| Crystal | Symmetry | Case | Method | Density of states within about 0.4 eV of the Fermi level [states/eV per atom] |
|---|---|---|---|---|
| orthorhombic Sr₅BiAs₂ | Fmmm | Ge(As), 1/8 substitution | r2SCAN meta-GGA | 0.299 |